First-principles data

1. Y2LuScO6(11-20) surface [P-6m2], film 7.2 angstroms in thickness: GGA-PBEsol electron affinity 1.82 eV
2. L12 TiPd3 [Pm-3m], Zn substituting for Pd, 1 in 24: PBEsol+SOC density of states within about 0.4 eV of the Fermi level 1.100 states/eV per atom